Simulation summary

When Rh₆SrSb₃As [P6̄m2] is calculated with DFT (r2SCAN), the interband contribution to ε2 at 3 eV is 14 and the interband contribution to ε2 at 5 eV is 8.0.